Relaxed structures from a DFT study of these cases:
- Co(CO)3(NO) adsorbed on a full inhibitor layer of butanethiol (bound by BuSH → C4H9S* + ½ H2; 6.1 per nm²) on bare Cu(111)
- the reaction Co(CO)3(NO) → Co(CO)3* + NO* at a full inhibitor layer of butanethiol (bound by BuSH → C4H9S* + ½ H2; 6.1 per nm²) on bare Cu(111)
- the reaction [C4H9S]* + Co(CO)3(NO) → [C4H9S]Co(CO)2(NO)* + CO at a full inhibitor layer of butanethiol (bound by BuSH → C4H9S* + ½ H2; 6.1 per nm²) on bare Cu(111)
- the reaction Co(CO)3(NO) → Co(CO)2(NO)* + CO* at a full inhibitor layer of butanethiol (bound by BuSH → C4H9S* + ½ H2; 6.1 per nm²) on bare Cu(111)
- Co(CO)3(NO) adsorbed on a full inhibitor layer of butanethiol (bound by BuSH → C4H9S* + ½ H2; 6.1 per nm²), less one molecule per cell, on bare Cu(111)
- the reaction [C4H9S]* + Co(CO)3(NO) → [C4H9S]Co(CO)2(NO)* + CO at a full inhibitor layer of butanethiol (bound by BuSH → C4H9S* + ½ H2; 6.1 per nm²), less one molecule per cell, on bare Cu(111)
- the reaction Co(CO)3(NO) → Co(CO)2(NO)* + CO* at a full inhibitor layer of butanethiol (bound by BuSH → C4H9S* + ½ H2; 6.1 per nm²), less one molecule per cell, on bare Cu(111)
- the reaction Co(CO)3(NO) → Co(CO)3* + NO* at a full inhibitor layer of butanethiol (bound by BuSH → C4H9S* + ½ H2; 6.1 per nm²), less one molecule per cell, on bare Cu(111)

They can include metastable forms and reference structures, such as a clean host or a free molecule. Learned potentials proposed many of the starting structures, and made any amorphous part.

A slab (C39CoCu108H81NO4S9), relaxed in r2SCAN+rVV10 with the first 54 atoms held:
243
Lattice="13.0813 0 0 -6.5407 11.3288 0 0 0 32.5" pbc="T T F"
Cu 2.907 0 6
Cu 7.267 0 6
Cu 11.628 0 6
Cu 0.727 1.259 6
Cu 5.087 1.259 6
Cu 9.448 1.259 6
Cu -1.454 2.518 6
Cu 2.907 2.518 6
Cu 7.267 2.518 6
Cu 0.727 3.776 6
Cu 5.087 3.776 6
Cu 9.448 3.776 6
Cu -1.454 5.035 6
Cu 2.907 5.035 6
Cu 7.267 5.035 6
Cu -3.634 6.294 6
Cu 0.727 6.294 6
Cu 5.087 6.294 6
Cu -1.454 7.553 6
Cu 2.907 7.553 6
Cu 7.267 7.553 6
Cu -3.634 8.811 6
Cu 0.727 8.811 6
Cu 5.087 8.811 6
Cu -5.814 10.07 6
Cu -1.453 10.07 6
Cu 2.907 10.07 6
Cu 1.454 0 8.056
Cu 5.814 0 8.056
Cu 10.174 0 8.056
Cu -0.727 1.259 8.056
Cu 3.634 1.259 8.056
Cu 7.994 1.259 8.056
Cu 1.454 2.518 8.056
Cu 5.814 2.518 8.056
Cu 10.174 2.518 8.056
Cu -0.727 3.776 8.056
Cu 3.634 3.776 8.056
Cu 7.994 3.776 8.056
Cu -2.907 5.035 8.056
Cu 1.454 5.035 8.056
Cu 5.814 5.035 8.056
Cu -0.727 6.294 8.056
Cu 3.634 6.294 8.056
Cu 7.994 6.294 8.056
Cu -2.907 7.553 8.056
Cu 1.454 7.553 8.056
Cu 5.814 7.553 8.056
Cu -5.087 8.811 8.056
Cu -0.727 8.811 8.056
Cu 3.634 8.811 8.056
Cu -2.907 10.07 8.056
Cu 1.454 10.07 8.056
Cu 5.814 10.07 8.056
Cu 2.166 1.249 10.132
Cu 6.527 1.249 10.133
Cu 10.887 1.249 10.133
Cu -0.004 2.516 10.093
Cu 4.356 2.517 10.093
Cu 8.717 2.516 10.093
Cu 2.178 3.757 10.095
Cu 6.539 3.757 10.095
Cu 10.899 3.757 10.095
Cu -0.015 5.026 10.133
Cu 4.346 5.026 10.133
Cu 8.706 5.026 10.133
Cu -2.185 6.292 10.093
Cu 2.176 6.293 10.093
Cu 6.536 6.292 10.094
Cu -0.002 7.533 10.095
Cu 4.358 7.533 10.095
Cu 8.719 7.533 10.095
Cu -2.195 8.802 10.133
Cu 2.166 8.802 10.133
Cu 6.526 8.802 10.133
Cu -4.365 10.069 10.093
Cu -0.004 10.069 10.093
Cu 4.356 10.069 10.094
Cu -2.182 11.309 10.094
Cu 2.178 11.309 10.095
Cu 6.539 11.309 10.094
Cu 0.733 1.253 12.145
Cu 5.093 1.253 12.144
Cu 9.455 1.253 12.145
Cu -1.446 2.559 12.147
Cu 2.915 2.559 12.146
Cu 7.275 2.559 12.147
Cu 0.733 3.722 12.144
Cu 5.094 3.722 12.145
Cu 9.454 3.721 12.144
Cu -1.449 5.029 12.147
Cu 2.913 5.03 12.147
Cu 7.272 5.029 12.147
Cu -3.627 6.335 12.147
Cu 0.734 6.335 12.148
Cu 5.094 6.336 12.148
Cu -1.447 7.498 12.144
Cu 2.914 7.499 12.145
Cu 7.274 7.498 12.145
Cu -3.629 8.806 12.147
Cu 0.732 8.806 12.147
Cu 5.093 8.806 12.147
Cu -5.806 10.111 12.148
Cu -1.446 10.112 12.147
Cu 2.914 10.111 12.148
Cu -3.626 11.274 12.144
Cu 0.734 11.275 12.145
Cu 5.095 11.274 12.144
S 3.572 1.25 13.911
S 7.94 1.252 13.912
S 12.296 1.252 13.912
S 1.392 5.027 13.913
S 5.75 5.027 13.914
S 10.108 5.028 13.912
S -0.791 8.804 13.913
S 3.574 8.804 13.915
S 7.931 8.804 13.915
H 5.366 0.364 15.249
H 1.015 2.135 15.243
H 5.372 2.135 15.24
H 1.002 0.365 15.257
H 9.73 0.371 15.259
C 4.736 1.252 15.35
H 9.728 2.141 15.254
H 3.179 4.145 15.263
H 7.536 4.143 15.264
H -1.178 4.159 15.26
H -1.19 5.93 15.252
H 3.176 5.916 15.26
H 7.537 5.913 15.26
H -3.354 7.931 15.259
H 0.999 7.922 15.259
H 5.367 7.933 15.265
H -3.366 9.701 15.256
H 1 9.693 15.251
H 5.356 9.703 15.258
C 0.375 1.255 15.354
C 9.096 1.256 15.359
C -1.817 5.04 15.358
C 2.544 5.029 15.362
C 6.903 5.029 15.363
C -3.993 8.811 15.36
C 0.366 8.808 15.358
C 4.728 8.814 15.363
C 3.951 1.263 16.647
H 3.285 0.393 16.678
H 7.64 0.386 16.674
H 11.997 0.407 16.68
C -0.41 1.272 16.651
C 8.304 1.259 16.652
H 3.297 2.143 16.668
H 7.646 2.136 16.674
H -1.057 2.157 16.673
H 1.092 4.154 16.679
H 5.446 4.16 16.678
H 9.82 4.161 16.68
C -2.609 5.042 16.652
C 1.75 5.031 16.655
C 6.11 5.032 16.656
H -3.276 5.912 16.669
H 1.088 5.904 16.674
H 5.454 5.91 16.678
H -1.085 7.941 16.68
H 3.28 7.937 16.681
H 7.647 7.927 16.682
C -4.782 8.808 16.656
C -0.423 8.815 16.653
C 3.936 8.815 16.656
H -5.451 9.677 16.677
H -1.082 9.691 16.672
H 3.271 9.687 16.676
H 1.172 2.117 17.843
H 5.523 2.129 17.836
H 1.136 9.692 17.849
H 1.126 0.371 17.861
H 5.501 0.383 17.856
H 9.855 0.381 17.859
C 0.488 1.262 17.883
C 4.851 1.265 17.879
C 9.194 1.255 17.891
H 9.857 2.127 17.866
H -1.046 4.191 17.865
H 3.302 4.162 17.87
H 7.662 4.153 17.862
C 2.643 5.037 17.893
C 7.003 5.028 17.893
C -1.715 5.058 17.888
H -1.062 5.938 17.852
H 3.306 5.908 17.856
H 7.668 5.899 17.863
H 1.134 7.945 17.859
H -3.214 7.954 17.859
H 5.496 7.955 17.865
C -3.886 8.819 17.89
C 0.473 8.82 17.887
C 4.828 8.823 17.894
H -3.234 9.7 17.857
H 5.484 9.702 17.862
H 7.748 0.371 19.249
C 8.396 1.25 19.189
C -0.304 1.299 19.183
C 4.061 1.294 19.18
H -0.913 2.205 19.247
H 3.426 2.181 19.237
C 6.21 5.031 19.193
C -2.51 5.062 19.187
C 1.847 5.053 19.191
H -3.174 5.93 19.239
H 1.205 5.935 19.25
C -4.676 8.813 19.192
C -0.316 8.828 19.19
C 4.033 8.82 19.193
H 3.407 0.421 19.268
H 12.097 0.446 19.259
H 7.754 2.133 19.259
H 1.202 4.172 19.272
H 5.563 4.152 19.263
H 9.949 4.166 19.274
H 5.569 5.914 19.262
H -0.953 7.944 19.273
H 3.394 7.935 19.263
H 7.771 7.925 19.263
H -5.329 9.687 19.262
H -0.965 9.707 19.251
H 3.383 9.697 19.26
H 9.052 1.245 20.06
H 0.357 1.276 20.053
H 4.719 1.304 20.052
H 6.87 5.028 20.063
H -1.851 5.094 20.056
H 2.507 5.063 20.062
H -4.013 8.821 20.06
H 0.346 8.839 20.058
H 4.692 8.826 20.064
O 2.414 2.48 21.804
O 10.885 2.452 21.772
O 0.104 6.47 21.852
C -1.296 2.98 22.237
C 1.5 2.995 22.258
C 0.1 5.413 22.287
Co 0.094 3.785 23.005
N 0.082 3.764 24.653
O 0.082 3.75 25.806

A slab (C35CoCu108H72NO4S8), relaxed in r2SCAN+rVV10 with the first 54 atoms held:
229
Lattice="13.0813 0 0 -6.5407 11.3288 0 0 0 30" pbc="T T F"
Cu 2.907 0 6
Cu 7.267 0 6
Cu 11.628 0 6
Cu 0.727 1.259 6
Cu 5.087 1.259 6
Cu 9.448 1.259 6
Cu -1.454 2.518 6
Cu 2.907 2.518 6
Cu 7.267 2.518 6
Cu 0.727 3.776 6
Cu 5.087 3.776 6
Cu 9.448 3.776 6
Cu -1.454 5.035 6
Cu 2.907 5.035 6
Cu 7.267 5.035 6
Cu -3.634 6.294 6
Cu 0.727 6.294 6
Cu 5.087 6.294 6
Cu -1.454 7.553 6
Cu 2.907 7.553 6
Cu 7.267 7.553 6
Cu -3.634 8.811 6
Cu 0.727 8.811 6
Cu 5.087 8.811 6
Cu -5.814 10.07 6
Cu -1.453 10.07 6
Cu 2.907 10.07 6
Cu 1.454 0 8.056
Cu 5.814 0 8.056
Cu 10.174 0 8.056
Cu -0.727 1.259 8.056
Cu 3.634 1.259 8.056
Cu 7.994 1.259 8.056
Cu 1.454 2.518 8.056
Cu 5.814 2.518 8.056
Cu 10.174 2.518 8.056
Cu -0.727 3.776 8.056
Cu 3.634 3.776 8.056
Cu 7.994 3.776 8.056
Cu -2.907 5.035 8.056
Cu 1.454 5.035 8.056
Cu 5.814 5.035 8.056
Cu -0.727 6.294 8.056
Cu 3.634 6.294 8.056
Cu 7.994 6.294 8.056
Cu -2.907 7.553 8.056
Cu 1.454 7.553 8.056
Cu 5.814 7.553 8.056
Cu -5.087 8.811 8.056
Cu -0.727 8.811 8.056
Cu 3.634 8.811 8.056
Cu -2.907 10.07 8.056
Cu 1.454 10.07 8.056
Cu 5.814 10.07 8.056
Cu 2.17 1.247 10.141
Cu 6.529 1.245 10.134
Cu 10.886 1.244 10.139
Cu -0.009 2.502 10.074
Cu 4.357 2.523 10.116
Cu 8.718 2.523 10.107
Cu 2.185 3.747 10.093
Cu 6.522 3.745 10.105
Cu 10.891 3.746 10.097
Cu -0.033 5.024 10.078
Cu 4.355 5.024 10.101
Cu 8.72 5.025 10.105
Cu -2.192 6.303 10.095
Cu 2.184 6.3 10.091
Cu 6.521 6.303 10.104
Cu -0.008 7.545 10.076
Cu 4.358 7.524 10.116
Cu 8.72 7.525 10.106
Cu -2.193 8.806 10.137
Cu 2.17 8.802 10.139
Cu 6.53 8.805 10.133
Cu -4.36 10.063 10.093
Cu 0.002 10.064 10.102
Cu 4.363 10.065 10.094
Cu -2.177 11.315 10.096
Cu 2.182 11.316 10.095
Cu 6.544 11.312 10.103
Cu 5.091 1.279 12.148
Cu -1.435 2.568 12.146
Cu 0.723 3.801 12.084
Cu -1.445 5.028 12.1
Cu 2.861 5.026 12.098
Cu 7.279 5.026 12.062
Cu 0.724 6.25 12.084
Cu -1.434 7.486 12.148
Cu -3.626 8.786 12.15
Cu 5.09 8.774 12.143
Cu -5.807 10.117 12.143
Cu -1.444 10.118 12.15
Cu 2.911 10.118 12.133
Cu -3.63 11.265 12.134
Cu 0.734 11.263 12.14
Cu 0.724 1.287 12.158
Cu 9.452 1.27 12.155
Cu 2.872 2.599 12.189
Cu 7.268 2.583 12.159
Cu 5.086 3.78 12.204
Cu 9.471 3.759 12.187
Cu -3.61 6.296 12.191
Cu 5.087 6.272 12.206
Cu 2.872 7.452 12.184
Cu 7.267 7.469 12.155
Cu 0.725 8.767 12.158
Cu 5.095 11.261 12.15
S 3.564 1.244 13.884
S 7.909 1.262 13.899
S 12.264 1.251 13.915
S -0.815 8.802 13.919
S 3.556 8.805 13.876
S 7.921 8.785 13.894
S 10.001 5.023 14.045
S 4.994 5.024 14.112
H -0.904 4.14 14.657
H 7.179 4.14 14.671
H -0.913 5.915 14.666
H 7.174 5.91 14.679
C -1.47 5.023 14.968
C 6.616 5.022 14.992
H 5.408 9.484 15.249
H 1.029 9.598 15.25
H 1.019 0.45 15.255
H 5.399 0.566 15.278
H 9.753 0.57 15.28
H 0.89 2.213 15.32
H 5.164 2.327 15.293
H 9.529 2.33 15.309
H -3.533 7.729 15.302
H 5.178 7.722 15.261
H 0.904 7.835 15.305
C 4.669 8.685 15.347
H -3.311 9.489 15.263
C 0.321 1.281 15.378
C 4.657 1.362 15.371
C 9.013 1.367 15.381
C -4.05 8.692 15.371
C 0.333 8.765 15.374
C -1.701 5.018 16.467
C 6.438 5.015 16.498
H 12.024 0.233 16.64
H 3.287 0.293 16.626
C 3.838 1.241 16.642
H 3.105 8.007 16.65
C -4.857 8.824 16.648
C 3.863 8.798 16.626
H 3.32 9.751 16.629
H 7.67 0.279 16.651
C -0.488 1.171 16.657
C 8.202 1.238 16.656
H 3.086 2.037 16.669
H 7.429 2.015 16.684
H 11.85 1.976 16.692
H -1.206 8.06 16.699
H 7.443 8.056 16.672
C -0.462 8.864 16.663
H -5.378 9.789 16.651
H -1.029 9.803 16.663
H -2.271 4.126 16.755
H 5.877 4.124 16.804
H 8.399 4.214 16.843
H -2.316 5.88 16.75
H 5.83 5.875 16.805
H 0.234 4.198 16.934
H 0.185 5.944 16.91
H 8.327 5.954 16.883
C -0.379 5.059 17.225
C 7.791 5.053 17.199
O 3.11 5.151 17.727
H 1.168 0.463 17.835
H 5.503 0.562 17.829
H 9.886 0.6 17.835
H 5.54 9.45 17.808
H -3.18 9.453 17.842
H 1.206 9.563 17.831
C 0.377 1.216 17.914
C 4.699 1.303 17.902
C 9.073 1.331 17.906
H 9.557 2.316 17.937
H -3.489 7.732 17.902
H 5.232 7.731 17.9
H 0.946 7.838 17.929
C -3.984 8.711 17.895
C 4.736 8.708 17.873
C 0.423 8.801 17.904
H 0.89 2.184 17.97
H 5.195 2.279 17.958
C 7.676 5.008 18.714
C -0.58 5.076 18.733
C 3.233 5.078 18.861
H 7.226 4.07 19.042
H -1.228 5.906 19.029
H 3.405 0.082 19.145
H -1.052 4.152 19.079
H 7.046 5.821 19.087
H 12.147 0.013 19.154
H 7.841 0.105 19.206
C -0.431 0.983 19.183
C 3.891 1.061 19.17
C 8.288 1.103 19.191
H 8.653 5.093 19.197
C -4.775 8.895 19.184
C 3.945 8.917 19.156
C -0.363 8.993 19.194
H -5.251 9.879 19.217
H 3.471 9.903 19.171
H -0.849 9.973 19.217
H 11.879 1.747 19.306
H 3.106 1.812 19.283
H 7.476 1.825 19.293
H 0.365 5.189 19.268
H 7.516 8.146 19.268
H -1.146 8.238 19.294
H 3.151 8.172 19.251
H 4.584 8.842 20.038
H 0.203 1.005 20.071
H 4.522 1.097 20.06
H 8.927 1.194 20.072
H -4.133 8.806 20.063
H 0.284 8.922 20.071
Co 3.366 4.984 20.639
C 4.838 4.024 20.927
C 2.085 3.835 21.078
O 5.77 3.405 21.158
O 1.26 3.108 21.389
N 3.292 6.404 21.469
O 3.221 7.372 22.092

A slab (C35CoCu108H72NO4S8), relaxed in r2SCAN+rVV10 with the first 54 atoms held:
229
Lattice="13.0813 0 0 -6.5407 11.3288 0 0 0 30" pbc="T T F"
Cu 2.907 0 6
Cu 7.267 0 6
Cu 11.628 0 6
Cu 0.727 1.259 6
Cu 5.087 1.259 6
Cu 9.448 1.259 6
Cu -1.454 2.518 6
Cu 2.907 2.518 6
Cu 7.267 2.518 6
Cu 0.727 3.776 6
Cu 5.087 3.776 6
Cu 9.448 3.776 6
Cu -1.454 5.035 6
Cu 2.907 5.035 6
Cu 7.267 5.035 6
Cu -3.634 6.294 6
Cu 0.727 6.294 6
Cu 5.087 6.294 6
Cu -1.454 7.553 6
Cu 2.907 7.553 6
Cu 7.267 7.553 6
Cu -3.634 8.811 6
Cu 0.727 8.811 6
Cu 5.087 8.811 6
Cu -5.814 10.07 6
Cu -1.453 10.07 6
Cu 2.907 10.07 6
Cu 1.454 0 8.056
Cu 5.814 0 8.056
Cu 10.174 0 8.056
Cu -0.727 1.259 8.056
Cu 3.634 1.259 8.056
Cu 7.994 1.259 8.056
Cu 1.454 2.518 8.056
Cu 5.814 2.518 8.056
Cu 10.174 2.518 8.056
Cu -0.727 3.776 8.056
Cu 3.634 3.776 8.056
Cu 7.994 3.776 8.056
Cu -2.907 5.035 8.056
Cu 1.454 5.035 8.056
Cu 5.814 5.035 8.056
Cu -0.727 6.294 8.056
Cu 3.634 6.294 8.056
Cu 7.994 6.294 8.056
Cu -2.907 7.553 8.056
Cu 1.454 7.553 8.056
Cu 5.814 7.553 8.056
Cu -5.087 8.811 8.056
Cu -0.727 8.811 8.056
Cu 3.634 8.811 8.056
Cu -2.907 10.07 8.056
Cu 1.454 10.07 8.056
Cu 5.814 10.07 8.056
Cu 2.17 1.247 10.141
Cu 6.528 1.244 10.135
Cu 10.886 1.245 10.14
Cu -0.01 2.502 10.075
Cu 4.357 2.522 10.115
Cu 8.718 2.522 10.105
Cu 2.184 3.747 10.094
Cu 6.523 3.745 10.104
Cu 10.891 3.747 10.099
Cu -0.035 5.024 10.082
Cu 4.355 5.024 10.1
Cu 8.718 5.024 10.106
Cu -2.191 6.301 10.097
Cu 2.183 6.299 10.092
Cu 6.522 6.302 10.103
Cu -0.008 7.544 10.076
Cu 4.358 7.524 10.113
Cu 8.72 7.525 10.104
Cu -2.192 8.804 10.137
Cu 2.171 8.802 10.137
Cu 6.531 8.805 10.132
Cu -4.36 10.064 10.092
Cu 0.003 10.063 10.102
Cu 4.364 10.067 10.093
Cu -2.177 11.313 10.095
Cu 2.181 11.315 10.095
Cu 6.544 11.313 10.103
Cu 5.089 1.275 12.149
Cu -1.436 2.568 12.149
Cu 0.722 3.802 12.088
Cu -1.447 5.027 12.114
Cu 2.862 5.026 12.099
Cu 7.275 5.026 12.068
Cu 0.723 6.249 12.088
Cu -3.625 8.787 12.145
Cu 5.09 8.777 12.139
Cu -5.807 10.118 12.14
Cu -1.443 10.114 12.147
Cu 2.913 10.117 12.131
Cu -3.628 11.263 12.134
Cu 0.735 11.26 12.142
Cu 0.726 1.288 12.158
Cu 9.451 1.268 12.153
Cu 2.874 2.598 12.189
Cu 7.267 2.582 12.158
Cu 5.089 3.775 12.198
Cu 9.468 3.754 12.182
Cu -3.613 6.298 12.187
Cu 5.09 6.276 12.199
Cu -1.434 7.483 12.151
Cu 2.874 7.452 12.182
Cu 7.267 7.47 12.155
Cu 0.727 8.765 12.155
Cu 5.095 11.265 12.152
S 3.557 1.234 13.886
S 7.901 1.254 13.897
S 12.273 1.252 13.917
S -0.806 8.792 13.918
S 3.557 8.805 13.876
S 7.925 8.788 13.889
S 9.966 5.019 14.037
S 4.985 5.025 14.093
H -0.957 4.142 14.723
H 7.153 4.155 14.754
H -0.985 5.918 14.765
H 7.124 5.925 14.798
C -1.545 5.014 15.024
C 6.561 5.024 15.058
H 5.232 7.741 15.216
H 5.404 9.509 15.242
H 1.026 0.441 15.254
H 5.38 0.497 15.267
H 9.743 0.503 15.252
H 0.891 2.203 15.339
H 5.193 2.263 15.295
H 9.551 2.266 15.31
H -3.505 7.737 15.273
H 0.903 7.783 15.287
C 4.692 8.685 15.33
H -3.305 9.5 15.251
H 1.052 9.544 15.253
C 0.325 1.269 15.385
C 4.659 1.311 15.369
C 9.018 1.313 15.371
C -4.033 8.692 15.356
C 0.345 8.719 15.369
C -1.869 4.975 16.505
C 6.258 4.979 16.543
H 7.665 0.231 16.638
H 12.017 0.21 16.624
H 3.281 0.265 16.637
C 3.846 1.206 16.645
H 3.173 7.916 16.633
C 3.896 8.74 16.618
C -4.834 8.798 16.638
H 3.311 9.667 16.643
C -0.486 1.141 16.66
C 8.214 1.181 16.65
H 3.105 2.012 16.673
H 7.454 1.97 16.691
H 11.86 1.953 16.712
H 10.624 4.077 16.73
H -1.187 8.009 16.699
H 7.479 8.017 16.656
C -0.443 8.813 16.661
H -5.372 9.753 16.654
H -1.011 9.752 16.67
H 5.675 4.079 16.771
H -2.508 5.828 16.762
H 5.614 5.825 16.813
H 0.024 4.145 17.111
H 8.174 4.169 17.094
H -0.026 5.892 17.124
H 8.095 5.911 17.167
C -0.612 4.999 17.368
C 7.526 5.002 17.39
H 1.159 0.386 17.825
H 5.496 0.497 17.836
H 9.875 0.48 17.824
O 2.92 4.738 17.762
H 5.338 7.72 17.848
H -3.18 9.459 17.847
H 1.218 9.525 17.831
H 5.541 9.455 17.81
C 0.38 1.15 17.917
C 9.095 1.246 17.894
C 4.717 1.264 17.898
H 5.245 2.224 17.926
H 9.622 2.208 17.913
H -3.419 7.727 17.856
H 0.993 7.794 17.903
C -3.954 8.684 17.879
C 0.45 8.746 17.897
C 4.784 8.666 17.856
H 0.909 2.108 17.99
C 2.93 4.821 18.902
C 7.219 4.921 18.877
C -0.945 4.98 18.853
H 6.689 3.995 19.113
H -1.454 4.053 19.129
H -1.612 5.807 19.112
C 3.985 8.78 19.146
H 5.574 11.285 19.128
H 3.41 0.112 19.196
H 7.802 0.099 19.207
C -0.43 0.907 19.183
C 3.916 1.082 19.18
C 8.31 1.066 19.186
H 6.576 5.749 19.193
H 3.226 7.996 19.195
H 7.586 8.001 19.242
C -4.748 8.795 19.174
C -0.333 8.902 19.194
H 3.469 9.741 19.209
H -5.276 9.75 19.233
H -0.855 9.862 19.226
H 11.908 1.693 19.334
H 7.547 1.84 19.294
H 3.146 1.852 19.275
H -1.086 8.116 19.294
H 8.125 4.949 19.488
H -0.05 5.069 19.472
H -4.099 8.719 20.049
H 4.624 8.684 20.027
H 0.207 0.88 20.068
H 4.557 1.138 20.063
H 8.963 1.118 20.06
H 0.323 8.85 20.066
Co 2.908 4.956 20.681
C 1.758 3.696 21.178
C 4.462 4.238 21.175
N 2.564 6.439 21.308
O 1.014 2.905 21.531
O 5.441 3.765 21.526
O 2.293 7.462 21.768

A slab (C32Cu108H72S8), relaxed in r2SCAN+rVV10 with the first 54 atoms held:
220
Lattice="13.0813 0 0 -6.5407 11.3288 0 0 0 27.5" pbc="T T F"
Cu 2.907 0 6
Cu 7.267 0 6
Cu 11.628 0 6
Cu 0.727 1.259 6
Cu 5.087 1.259 6
Cu 9.448 1.259 6
Cu -1.454 2.518 6
Cu 2.907 2.518 6
Cu 7.267 2.518 6
Cu 0.727 3.776 6
Cu 5.087 3.776 6
Cu 9.448 3.776 6
Cu -1.454 5.035 6
Cu 2.907 5.035 6
Cu 7.267 5.035 6
Cu -3.634 6.294 6
Cu 0.727 6.294 6
Cu 5.087 6.294 6
Cu -1.454 7.553 6
Cu 2.907 7.553 6
Cu 7.267 7.553 6
Cu -3.634 8.811 6
Cu 0.727 8.811 6
Cu 5.087 8.811 6
Cu -5.814 10.07 6
Cu -1.453 10.07 6
Cu 2.907 10.07 6
Cu 1.454 0 8.055
Cu 5.814 0 8.055
Cu 10.174 0 8.055
Cu -0.727 1.259 8.055
Cu 3.634 1.259 8.055
Cu 7.994 1.259 8.055
Cu 1.454 2.518 8.055
Cu 5.814 2.518 8.055
Cu 10.174 2.518 8.055
Cu -0.727 3.776 8.055
Cu 3.634 3.776 8.055
Cu 7.994 3.776 8.055
Cu -2.907 5.035 8.055
Cu 1.454 5.035 8.055
Cu 5.814 5.035 8.055
Cu -0.727 6.294 8.055
Cu 3.634 6.294 8.055
Cu 7.994 6.294 8.055
Cu -2.907 7.553 8.055
Cu 1.454 7.553 8.055
Cu 5.814 7.553 8.055
Cu -5.087 8.811 8.055
Cu -0.727 8.811 8.055
Cu 3.634 8.811 8.055
Cu -2.907 10.07 8.055
Cu 1.454 10.07 8.055
Cu 5.814 10.07 8.055
Cu 2.16 1.257 10.124
Cu 6.532 1.252 10.118
Cu 10.891 1.254 10.137
Cu -0.007 2.517 10.072
Cu 4.351 2.497 10.098
Cu 8.721 2.519 10.113
Cu 2.192 3.743 10.107
Cu 6.54 3.755 10.118
Cu 10.893 3.758 10.1
Cu -0.034 5.027 10.094
Cu 4.364 5.027 10.099
Cu 8.706 5.026 10.134
Cu -2.191 6.292 10.07
Cu 2.18 6.288 10.078
Cu 6.535 6.292 10.119
Cu -0.002 7.547 10.08
Cu 4.367 7.533 10.121
Cu 8.712 7.537 10.099
Cu -2.202 8.809 10.119
Cu 2.176 8.805 10.124
Cu 6.528 8.804 10.137
Cu -4.367 10.069 10.073
Cu -0.004 10.053 10.097
Cu 4.364 10.07 10.11
Cu -2.171 11.31 10.117
Cu 2.19 11.31 10.115
Cu 6.538 11.318 10.099
Cu -1.415 2.606 12.145
Cu 5.042 3.742 12.103
Cu 0.741 3.822 12.1
Cu 2.883 5.022 12.113
Cu -1.438 5.061 12.147
Cu 0.728 6.265 12.1
Cu -3.606 6.359 12.139
Cu -1.452 7.524 12.083
Cu 2.873 7.457 12.127
Cu -3.646 8.834 12.143
Cu -5.799 10.148 12.138
Cu -3.657 11.323 12.094
Cu 0.715 11.274 12.097
Cu 0.705 1.306 12.154
Cu 5.12 1.259 12.164
Cu 9.489 1.258 12.168
Cu 7.268 2.544 12.177
Cu 2.865 2.558 12.234
Cu 9.476 3.749 12.167
Cu 7.304 5.03 12.166
Cu 5.07 6.289 12.199
Cu 7.28 7.507 12.163
Cu 0.761 8.775 12.16
Cu 5.116 8.792 12.169
Cu -1.468 10.084 12.188
Cu 2.912 10.084 12.177
Cu 5.106 11.286 12.157
S 12.164 1.345 13.938
S 8.077 1.366 13.935
S 10.059 5.134 13.947
S -0.631 8.89 13.935
S 3.679 8.856 13.926
S 7.886 8.91 13.926
S 3.754 1.339 13.954
S 5.935 5.118 13.954
H -1.052 6.115 14.966
H 0.925 2.412 15.095
H -1.061 4.342 15.109
H -3.306 9.898 15.075
H 1.169 9.948 15.146
C -1.668 5.246 15.213
H 0.975 0.651 15.26
C 0.32 1.525 15.305
H 5.454 2.428 15.268
H 9.773 2.417 15.279
H 7.668 6.074 15.319
H -3.37 8.137 15.284
C -3.964 9.055 15.305
H 5.445 9.775 15.286
C 4.389 2.25 15.437
C 8.696 2.29 15.416
H 8.224 3.275 15.389
C 6.58 6.037 15.426
H 6.19 7.055 15.36
C 4.364 9.694 15.428
C 0.117 9.767 15.38
H -0.389 10.733 15.446
H 3.94 10.701 15.435
H 3.882 3.217 15.459
H 0.534 8.02 16.545
H 4.682 0.496 16.638
H 8.836 0.538 16.648
C -0.418 1.626 16.628
H -1.085 2.496 16.605
C -2.288 5.362 16.594
H -2.906 6.268 16.635
H 4.432 7.906 16.623
C -0.064 8.934 16.633
C -4.69 9.236 16.626
H -5.252 10.178 16.606
H 12.015 0.75 16.745
H 3.069 1.17 16.735
C 4.129 1.441 16.693
H 7.287 1.352 16.741
C 8.368 1.529 16.686
H 6.487 4.296 16.68
C 6.16 5.342 16.707
H 7.648 8.44 16.743
H -1.11 8.613 16.708
H 2.922 8.784 16.735
C 4.009 8.916 16.681
H 10.109 4.521 16.755
H 5.065 5.318 16.771
H -0.591 6.257 17.57
H 1.158 2.608 17.728
H -0.622 4.509 17.659
C -1.256 5.401 17.717
H -3.006 10.025 17.715
H 1.183 0.86 17.836
C 0.513 1.726 17.831
H -3.182 8.285 17.824
C -3.746 9.225 17.824
C 8.832 2.265 17.94
H 5.581 2.441 17.927
H 9.917 2.413 17.889
C 6.733 6.02 17.949
H 7.827 6.051 17.872
C 4.508 9.611 17.945
C 0.319 9.691 17.901
H 5.597 9.728 17.888
H 1.373 9.984 17.852
H -0.247 10.628 17.943
C 4.515 2.19 17.965
H 3.984 3.148 17.995
H 8.39 3.269 17.953
H 6.4 7.064 17.974
H 4.094 10.626 17.983
C -0.249 1.785 19.149
C -1.914 5.484 19.088
C -4.483 9.376 19.148
H 4.751 0.439 19.231
C 4.217 1.394 19.228
C 8.476 1.528 19.224
H -0.905 2.658 19.187
C 6.324 5.325 19.241
H -2.531 6.383 19.172
H 4.533 7.843 19.202
H 0.63 7.944 19.151
H -0.996 8.617 19.248
C 0.063 8.879 19.163
C 4.132 8.86 19.216
H -5.048 10.312 19.181
H 8.943 0.54 19.253
H 12.206 0.897 19.274
H 3.15 1.17 19.307
H 7.395 1.381 19.306
H 6.681 4.291 19.263
H -2.567 4.623 19.262
H 5.236 5.296 19.343
H 7.886 8.559 19.294
H 3.047 8.784 19.317
H -1.175 5.513 19.892
H 0.428 1.84 20.004
H -3.794 9.377 19.995
H 4.511 1.941 20.126
H 8.807 2.079 20.107
H 6.729 5.835 20.117
H 0.346 9.431 20.062
H 4.518 9.358 20.107
